DFT results

GFN1-xTB (tight binding) run on B₂NP (space group P4̄m2, tetragonal), under 2 GPa finished: volume per atom = 8.7 A^3/atom
GGA-PBEsol run on PbIn₂SrCl₆ (space group R3, rhombohedral) finished: K0 = 18 GPa